Computed values

InGeTe3 in P21/m; PET-OMAD-S (machine-learned potential); cell volume per atom: 29.6 A^3/atom
Nb5SiAs2 in I4/mcm; DFT (PBEsol); cell volume per atom: 15.9 A^3/atom
MgBi2Te4 in R-3m; PET-OMat-S+D3(BJ) (machine-learned potential); cell volume per atom: 31.2 A^3/atom
Ca2Sn2SeS3 in I4/mmm; B3PW91; cell volume per atom: 24.8 A^3/atom